Computed values

amorphous SiO2 with 4.1 OH/nm², reaction O-H* + Ru(C6H6)(chd) → O-Ru(C6H6)(chd·H)* (Ru(C6H6)(chd) = (benzene)(1,3-cyclohexadiene)ruthenium) at a full inhibitor layer of (dimethylamino)trimethylsilane (bound by SiMe3(NMe2) + H* → SiC3H9* + C2H7N; 2.8 per nm²), A = 1.45 nm², P = 10 Pa by transition-state theory on ωB97M-V//r²SCAN+rVV10 (remark: not checked against measurements; a spectator ligand has slipped on or left its metal; one patch of a glass that a learned potential made; the product can fall back, so it assumes a further step that takes 1 s; the slab has a lower form; with estimated vibrations) => log10(r_net / s⁻¹) per site at 150 °C, competing reactions neglected -41.8, log10(r_net / s⁻¹) per site at 250 °C, competing reactions neglected -36.8, log10(r_net / s⁻¹) per site at 350 °C, competing reactions neglected -33.3
ZnInGaO4 (space group R3m), substitutional Ge on the Ga site (GeGa), ordered structure, charge state +1, phonon-carrier scattering neglected, defect concentration 1×10²⁰ cm⁻³, directionally averaged by HSE06 (partly with r²SCAN force constants) + T-matrix and Boltzmann transport (remark: the same calculation in r2SCAN missed its lab check on dopants that give free carriers; the real, disordered material conducts heat much less well) => κ_L (300 K, defect mass perturbation only) 25.4 W m⁻¹ K⁻¹